According to DFT-PBE, TiVMnRu [P4mm] has a DOS within ~0.2 eV of E_F of 0.301 states/eV per atom and an average Fermi velocity of 4.273 10⁵ m/s. According to DFT-PBE, CoCuAl₃ [P3m1] has a DOS within ~0.2 eV of E_F of 0.281 states/eV per atom, an orientationally averaged unscreened plasma frequency of 4.647 eV, an ab-plane unscreened plasma frequency of 5.032 eV, a ħω_p,c of 3.763 eV, a product of resistivity and electron mean free path, averaged over directions of 15.61 10⁻¹⁶ Ω m² and a ρλ figure of merit for basal-plane transport of 13.22 10⁻¹⁶ Ω m². At the DFT-r2SCAN level, ZrPd4AuZn2 [R-3m] (at 2.5 GPa) shows a DOS within ~0.2 eV of E_F of 0.515 states/eV per atom. According to DFT (LDA), BiO2 [P42/mnm] has a DOS within ~0.2 eV of E_F of 0.384 states/eV per atom. At the DFT-PBE level, Fe₅Pt₃Ni₂ [P4/mmm] (-0.75% uniaxial strain along [100]) shows a DOS within ~0.2 eV of E_F of 0.658 states/eV per atom, a spin polarization around the Fermi energy of -48.46 % and a largest local spin magnetic moment μ_spin of 2.885 μ_B. At the DFT-PBEsol level, CoNiSi2 [Pmc21] shows a DOS within ~0.2 eV of E_F of 0.336 states/eV per atom. According to DFT-PBEsol, Hf4PtSi3 [Pm] (+3% biaxial strain in the (001) plane) has a DOS within ~0.2 eV of E_F of 0.608 states/eV per atom. According to DFT-PBEsol, Nb₆BiSb [Pm3̄] (-1.5% biaxial strain in the (001) plane) (remark: doubtful) has a DOS within ~0.2 eV of E_F of 0.441 states/eV per atom.